compound & symmetry & system & theory & calculated bandgap [eV] \\
\hline
tetragonal AsBeLi & P4/nmm, no. 129 & (110) in-plane biaxial strain of +2.25%, no out-of-plane cell relaxation & PBEsol & 0.98 \\